Calculated properties

crystal  symmetry  system  functional  remark  result
reaction Ru(Me-amd)2(CO)2* → Ru(CH3NC(CH3)NCH2)(Me-amd)(CO)2* + H* on Ru(0001)  -  Me-amd: N,N'-dimethylacetamidinate  r2SCAN+rVV10//rev-vdW-DF2  the same calculation in rev-vdW-DF2 missed its lab check  Ea from the adsorbed reactant 0.66 eV; transition-state energy referenced to the vapor-phase reactant -3.65 eV
isolated O adatom on an unsupported MoSi2N4 monolayer  -  -  r2SCAN+rVV10  an unsure charge correction; such values missed their lab check  ε(−/2−) − Ev 1.46 eV; Ec − ε(−/2−) 0.44 eV; (-1/-2) charge transition level relative to the vacuum level -4.01 eV
gas-phase reaction Cr(CO)5(CNMe) → Cr(CO)4(CNMe) + CO  -  CNMe: methyl isocyanide  a collision-limit estimate on ωB97M(2)//PBE0-D3(BJ)  not checked against measurements  maximum possible log10 k∞ at 200 °C, k∞ in s⁻¹ -0.9; maximum possible log10 k∞ at 300 °C, k∞ in s⁻¹ 2.7; maximum possible log10 k∞ at 400 °C, k∞ in s⁻¹ 5.2
bixbyite In2O3  Ia-3, cubic  In-site Fe (Fe_In), charge +2, spin 3/2, on the In site with 6 O at a mean 2.18 Å, about S6 symmetry, nucleus: In with 6 O at 2.11 to 2.25 Å, 3.84 Å from the atom with the most spin, mean of 6 alike  PBEsol on HSE06 geometries  the isotropic part lacks core polarization  isotropic part of the ¹¹⁵In hyperfine interaction 2.73 MHz; ¹¹⁵In anisotropic HF coupling A_aniso (A∥ = A_iso + 2A_aniso) 0.47 MHz
the CsCl-type NiAl(110) / 3.4 Cl atoms per nm² / CsCl-type NiAl(110) junction  -  listed from the bottom up, close-packed rows parallel  LAK + Landauer transport  the same calculation in r2SCAN missed its lab check on sharp joins of pure metals; an idealized interface; a lower structure may exist  RA product 0.991 fΩ m²; mean reflection coefficient for electrons 50.4 %; G/A (Landauer) 0.5083 ×10¹⁵ S/m²
clean InP(001)-2×4 with mixed dimers  -  neutral S atom on P's site, 2.77 nm² cell  rev-vdW-DF2//r2SCAN+rVV10  r2SCAN+rVV10 missed its lab check  segregation energy from the seventh atomic layer to the top atomic layer (negative if favourable) -0.52 eV; segregation energy from the seventh atomic layer to the third atomic layer (negative if favourable) -0.49 eV
LiLuSn  P63mc  r2SCAN structure  PBEsol + Boltzmann transport with a constant mean free path  the same calculation in r2SCAN missed its lab check  apparent carrier density 1/(e·abs(⟨RH⟩)) at 295 K 7.61 ×10²² cm⁻³; Hall mobility at 295 K divided by the mean free path in nm 0.173 cm²/(V s)
two-Si-backed N dangling-bond trap near the Si3N4-on-Si(001) interface  -  0.0 Å into the Si from interface 2, total charge +1, reaction: among the atoms of N-H + H in a bond of the channel, a step that breaks Si-H and Si-H and forms Si-Si and N-H  HISS  one path at one site in one model; the reactants have a lower arrangement; the same calculation in HSE06 missed its lab check  EIS − [E(DB⁰) + E(H2, gas) + E(h⁺ at Si VBM)] -2.61 eV
polar orthorhombic (Pca2_1) ZrO2, La on 12.5% of cation sites, Ti on 6.25% of cation sites, compensating O vacancies on 3.12% of O sites  -  stress-free, one quasi-random Zr26La4Ti2O62 cell, single domain, axis 1 the long one and 3 along the polarization as counted from fluorite  r2SCAN+rVV10  the polar phase is strongly distorted; functionals disagree widely  piezoelectric tensor component e33 at fixed internal coordinates 0.39 C m⁻²; ion-relaxation contribution to e33 -0.54 C m⁻²
decomposition CCN* → C2* + N* over Ni-terminated δ-Ni2Si(100), indexed with b < a < c  -  -  optB88-vdW//rev-vdW-DF2  not checked against measurements  reaction energy with each species adsorbed separately 0.22 eV
amorphous In-Ga-Zn-O (In:Ga:Zn = 2:1:1)  -  O atom (bonded to 2 In, 1 Ga and 1 Zn; 2.94 Å from the defect) at an O vacancy (charge 0; the missing O was bonded to 1 In, 1 Ga and 1 Zn; nearest metals Ga at 1.4 Å, In at 1.8 Å, Zn at 2.0 Å, In at 3.6 Å and In at 3.8 Å)  r2SCAN  not checked against measurements; a learned potential made the glass; with the core hole its sign may differ  O 1s XPS binding energy shift (initial-state approximation) referenced to the mean of all O sites in the defect-free film 0.04 eV; defect-induced initial-state shift in the O 1s binding energy of the same atom -0.16 eV
amorphous oxide of In and Zn in the atomic ratio 1:3  -  O atom (bonded to 1 In and 3 Zn; to 1 In and 4 Zn without the defect; 3.22 Å from the defect) at an O vacancy (charge 0; the missing O was bonded to 2 In and 2 Zn; nearest metals In at 1.4 Å, Zn at 2.1 Å, In at 2.7 Å, Zn at 3.2 Å and Zn at 3.3 Å)  LAK on r2SCAN geometries  such values missed their lab check; a learned potential made the glass; includes a lasting rearrangement of the glass  ¹⁷O quadrupole coupling C_Q (eQV_zz/h) -1.25 MHz
Ir_3 cluster on α-cristobalite SiO2(101) (2.4 OSiMe3/nm², 2.4 OH/nm²)  -  unreacted with the surface  PBEsol  the same calculation in r2SCAN+rVV10 missed its lab check; may include a change of the surface itself; an atom lies within the surface; rests on an intact structure that is metastable against reacting with the surface  energy of the heaped or upright form less the flat-lying form 0.71 eV
elementary step IrF6* + * → IrF5* + F* on Ir(211)  -  -  rev-vdW-DF2  -  dTS(Ir-F), breaking bond 2.19 Å; magnitude of the imaginary frequency at the transition state in the rigid-slab approximation 11 cm⁻¹; net atomic Bader charges summed over the adsorbate in the transition state -1.33 e; zero-point energy correction to the forward activation energy -0.01 eV
neutral Y atom interacting with a neutral Os atom in vacuum  -  lowest electronic state found, relative to the separate atoms  scalar-relativistic MP2  not checked against measurements; lacks spin-orbit coupling, which matters here; less sure, as one determinant describes the pair poorly  interaction potential at an internuclear distance of 2 Å -4.088 eV
neutral O atom interacting with a neutral Rb atom in vacuum  -  lowest electronic state found, relative to the separate atoms  scalar-relativistic ωB97M-V  not checked against measurements  interaction potential at an internuclear distance of 1 Å 43.90 eV; interaction potential at an internuclear distance of 1.1 Å 25.76 eV; interaction potential at an internuclear distance of 1.2 Å 15.13 eV; interaction potential at an internuclear distance of 1.3 Å 8.804 eV; interaction potential at an internuclear distance of 1.4 Å 4.900 eV; interaction potential at an internuclear distance of 1.5 Å 2.346 eV
H-terminated Si(001)-(2×1) except at the reaction site  -  reaction SiCl2(g) → SiCl2* (addition to dangling bonds; the Si atom bridges the two sites) at the two atoms of one dimer (bare Si and bare Si), 2.36 nm² cell  r2SCAN+rVV10  one of the step's bonds has already formed  change in zero-point energy on adsorption, before reaction 0.04 eV
gaseous VS2  -  name: vanadium disulfide  B2GP-PLYP-D3(BJ)//ωB97X-D3(BJ)  not checked against measurements; the double hybrid and the other functionals disagree; spin-contaminated  first vertical ionization energy 9.46 eV
reaction Mo(EtCp)* → Mo(cyclo[C(CHCH3)CHCHCHCH])* + H* on Mo(110)  -  -  RPBE//rev-vdW-DF2  this method puts whole depositions too far uphill  reaction energy with each species adsorbed separately -0.39 eV
amorphous In-Ga-Zn oxide (In:Ga:Zn = 3:2:1)  -  O atom (of a hydroxyl; neighbours Ga at 1.91 Å (which has 5 O), In at 2.24 Å (6 O); H at 0.967 Å; 0.97 Å from the defect) at an O vacancy holding two H (charge +2; as one H on metal and a hydroxyl; the missing O was bonded to 2 In and 1 Zn; nearest metals In at 1.9 Å, Zn at 2.3 Å, In at 2.6 Å, Ga at 2.9 Å and Ga at 3.3 Å)  LAK on r2SCAN geometries  such values missed their lab check; a learned potential made the glass  ¹⁷O quadrupole coupling C_Q (eQV_zz/h) -7.79 MHz; asymmetry parameter η of the electric field gradient tensor 0.71
Sb_S in free-standing monolayer 1T-HfS2  -  -  HSE06  such values missed their lab check  ε(0/−) − Ev 1.46 eV; Ec − ε(0/−) 0.73 eV; (0/-1) charge transition level relative to the vacuum level -5.60 eV
CaF2(111)  -  reaction Ca* + F* + Sn(acac)2(g) → Ca(acac)* + SnF(acac)(g) at a top Ca atom (originally bonded to 7 F), 1.52 nm² cell  rev-vdW-DF2//r2SCAN+rVV10  not checked against measurements  energy change on ligand uptake 0.31 eV
reaction ScCp3(g) + 5/2 [AlI3]2(g) + 8 H2(g) → Al3Sc(s) + 2 AlCp(g) + CpH(g) + 15 HI(g)  -  -  RPBE//rev-vdW-DF2  this method missed its lab check, putting depositions too far uphill  electronic energy of reaction 17.09 eV; free energy change of the reaction at 200 °C, 1 bar of each gas 11.66 eV; free energy change of the reaction at 300 °C, 1 bar of each gas 10.65 eV; free energy change of the reaction at 400 °C, 1 bar of each gas 9.66 eV
GaN  -  Ga-site vacancy paired with a N-site vacancy (V_Ga–V_N), charge +3, spin 3/2, about Cs symmetry, nucleus: Ga with 4 N at 1.93 to 1.95 Å, 1.94 Å from the atom with the most spin, mean of 2 alike  HSE06  a state with opposed spins is lower; the ground state is unsure; the isotropic part lacks core polarization  gallium-69 hyperfine parameter along the principal axis of weakest coupling -32.7 MHz; intermediate-magnitude principal value of the ⁶⁹Ga hyperfine tensor -33.3 MHz; ⁶⁹Ga principal hyperfine coupling constant (largest in magnitude) -34.0 MHz